DFT results

Q: What does optB88-vdW//rev-vdW-DF2 give for the reaction SiHCl3* → SiHCl2* + Cl* on Si-terminated Mo3Si(110) precovered with 3.7 PF3 per nm² (1.35 nm² cell) (remark: the same calculation in rev-vdW-DF2 missed its lab check on clean surfaces' barriers; a lower path, on which other bonds change too, may exist)?
A: The activation barrier from the adsorbed reactant is 0.72 eV and the reverse activation barrier from the separately adsorbed products is 0.94 eV.

Q: What does rev-vdW-DF2 give for Mo(CH2CHCHCH2)2(CH2CHCHCH)_ads on molybdenum (110)?
A: The longest C-H bond length within the adsorbate is 1.15 Å.

Task: estimate the PBE0-D3(BJ)//ωB97X-D3(BJ) result for the gas-phase dissociative ionization e⁻ + LaH(iPr)2 → La(iPr)2⁺ + H + 2 e⁻ (remark: not checked against measurements).
Answer: thermochemical threshold energy at 0 K 7.20 eV

Q: What does HSE06 give for interstitial O atom in the vicinity of the a-Al2O3/a-In3GaZn2O8 interface (position 2.3 Å into a-Al2O3 from interface 1, 2 O nearest neighbours at charge +2, 1 Al + 1 In + 1 Zn nearest neighbours at charge -2) (remark: one site in one model; its depth differs with its charge)?
A: The net spin moment (charge state -1) is 1 μB, the length of the O atom's shortest bond, to Zn (charge state -1) is 1.992 Å, the intrinsic atomic orbital (IAO) charge of the O atom (charge state -1) is -0.58 e and the largest Hirshfeld spin of one atom, on O (charge state -1) is 0.86 μB.